Simulation summary

formula  space group  method  result
Ca3Y2Si3O12  Ia-3d, no. 230  HSE06 hybrid DFT  calculated Eg 5.67 eV
dibarium trisilicate  P21, no. 4  r2SCAN meta-GGA  net magnetization 0.00 Bohr magnetons per atom
(20-1)-oriented CuAg3Zn2 surface  C2/m, no. 12  r2SCAN meta-GGA  surface energy γ 1.11 J m⁻²
Fe2Au  I4/mmm, no. 139  r2SCAN meta-GGA  shear modulus of elasticity 38 GPa; E 106 GPa